In-doped SiGe (F-43m, 6.25% of Si sites substituted, 1.5×10²¹ cm⁻³), ordered alloy, neutral dopants in a periodic supercell, undoped r2SCAN lattice parameters, without SOC
functional: TASK on r2SCAN geometries
remark: not checked against measurements; the mass is rough, as the band is strongly mixed
band velocity relative to the undoped band's (corrected for the array's band folding, at the Fermi surface): 0.97

R3m InGaZnO$_{4}$ with Zr substituted for 6.25% of the Zn atoms (7.7×10²⁰ cm⁻³), crystal with separate Ga and Zn layers, neutral dopants in a periodic supercell, undoped r2SCAN lattice parameters, without SOC
functional: r2SCAN meta-GGA
remark: not checked against measurements
band velocity relative to the undoped band's (corrected for the array's band folding, at the Fermi surface): 0.99
spectral weight kept by the unfolded band (at the Fermi surface): 98 %
share of the band on Zr (at the Fermi surface): 0.4 %
share of the band on the replaced atom before doping (at the Fermi surface): 0.5 %

Ge:Si (Fd-3m, 3.12 at.% substitutional, N_Si = 1.4×10²¹ cm⁻³), periodically repeated neutral dopants, lattice constants fixed at the undoped r2SCAN values, no SOC, L-point conduction band edge
functional: HSE06 on r2SCAN geometries
remark: not checked against measurements
band velocity relative to the undoped band's (corrected for the array's band folding, conduction band, at the level that one electron per dopant would reach): 0.99
spectral weight kept by the unfolded band (conduction band, at the level that one electron per dopant would reach): 99 %
share of the band on Si (conduction band, at the level that one electron per dopant would reach): 2.5 %
share of the band on the replaced atom before doping (conduction band, at the level that one electron per dopant would reach): 3.1 %

2H-MoTe2 (P63/mmc) with Re on 4.17% of the Mo sites (5.4×10²⁰ cm⁻³), bulk layered crystal, periodic array of neutral dopants, at the undoped r2SCAN+rVV10 lattice, site symmetry mm2, no spin-orbit coupling
functional: LAK on r2SCAN+rVV10 geometries
remark: not checked against measurements; another form is close in energy, and other methods may prefer it
band velocity relative to the undoped band's (corrected for the array's band folding, conduction band, at the level that one electron per dopant would reach): 0.98
spectral weight kept by the unfolded band (conduction band, at the level that one electron per dopant would reach): 87 %
share of the band on Re (conduction band, at the level that one electron per dopant would reach): 4.6 %
share of the band on the replaced atom before doping (conduction band, at the level that one electron per dopant would reach): 3.1 %